Ba3CuNb2O9 [C2/m] by r²SCAN+U → mean atomic volume 13.8 Å³/atom
Rh6WMg5 [Immm, orthorhombic] by r²SCAN → average net Bader charge per Mg atom 1.59 e, average net Bader charge per W atom 0.93 e, average net Bader charge per Rh atom -1.48 e
RbGd2AgS4 [Cmcm] by r²SCAN+rVV10 shifted to the HSE06 gap → n(0) 2.38, ε∞ 5.67, index of refraction at 589 nm 2.54, long-wavelength refractive-index anisotropy 0.086, birefringence at 589 nm 0.111, direct optical absorption onset E_onset at 1 μm⁻¹ 2.57 eV
Bi2InAg2 [P2_1/m, monoclinic] by r²SCAN+rVV10 → DOS at EF 0.33 per eV per atom
BaCa3Pt [P-1] by r²SCAN+rVV10 → mean atomic volume 40.3 Å³/atom
TaCoCa2O6 [P2_1/m, monoclinic] by r²SCAN+U → absolute value of the spin moment μS at the Co site (SOC included) 2.98 μB
Y4AsP3 [Cmmm, orthorhombic] by r²SCAN → imaginary part of the dielectric constant due to interband transitions at 0.5 eV 0.61, imaginary part of the dielectric constant due to interband transitions at 0.75 eV 0.63, imaginary part of the dielectric constant due to interband transitions at 1 eV 7.1, imaginary part of the dielectric constant due to interband transitions at 1.25 eV 10, imaginary part of the dielectric constant due to interband transitions at 1.5 eV 11, imaginary part of the dielectric constant due to interband transitions at 2 eV 10
Ag4Sr2SbAs3 [P-4m2, tetragonal] by r²SCAN → average net Bader charge per Sr atom 1.46 e, average net Bader charge per Ag atom -0.12 e, average net Bader charge per Sb atom -0.10 e, average net Bader charge per As atom -0.78 e